{"formula": "InGa2Sb3", "sg": "No. 21", "xc": "PET-MAD-S 1.6+D3(BJ) (machine-learned potential)", "bulk modulus B [GPa]": 47}